First-principles data

The (001) surface of monoclinic Tl2CO3 (C2/m, #12) (19.2 Å film) was studied in r²SCAN, where its surface energy γ equals 0.14 J/m^2. The neutral point defect H(i) in tetragonal Na2K2SSe (P4mm, #99) (24-atom cell) was studied in r²SCAN, where its maximum change in position of a host atom equals 0.138 Å. The (010) surface of orthorhombic Nb-W-Mo compound NbW2Mo3 (Cmmm, #65) (9.5 Å film) was studied in PBEsol, where its surface energy γ equals 4.23 J/m^2. The point defect Y(La) in monoclinic lanthanum rhodium silicide (LaRhSi2) (C2/c, #15) (1 in 8) was studied in PBEsol, where its D(E) averaged from about 0.4 eV below to about 0.4 eV above EF equals 0.539 states/eV per atom. Within HSE06, the neutral point defect H(i) in monoclinic Hg6SeTe5 (Pm, #6) (24-atom cell, from the pure elements) (remark: doubtful: it includes the strain energy of another functional's geometry) is found to have a defect formation energy of 1.21 eV. lithium niobate-type TiMgO3 was studied in MACE-MPA-0+D3(BJ) (machine-learned potential), where its lowest optical-branch frequency at the BZ center (negative for an imaginary mode) equals 234.1 cm^-1. Within HSE06, the (100) surface of WTi3C4 (I4/mmm) (6.4 Å film) is found to have a work function of 3.71 eV. The (11-20) surface of hexagonal Hf-Pd-Ni-Al compound HfPdNiAl (P-6m2, #187) (4.1 Å film) was studied in LDA, where its calculated energy gap equals 0.00 eV. rhombohedral Ti-Pd-Cu-Zn compound Ti2PdCu2Zn2 (R-3m, #166) was studied in PBEsol, where its D(E) averaged from about 0.2 eV below to about 0.2 eV above EF equals 0.467 states/eV per atom, its spin polarization P close to the Fermi level equals 2.28 % and its largest atomic spin magnetic moment equals 0.421 μB. orthorhombic AlGa2P2As (Fmmm, #69) was studied in GFN1-xTB (tight binding), where its atomic volume equals 18.0 Å3/atom. monoclinic calcium bismuth oxide (CaBi2O4) (C2/m, #12) was studied in PBEsol+D3(BJ), where its calculated Eg^dir equals 2.108 eV. The (100) surface of tetragonal vanadium hafnium tantalum carbide (VHfTaC3) (I4mm, #107) (6.3 Å film) was studied in r²SCAN, where its surface energy γ equals 3.26 J/m^2.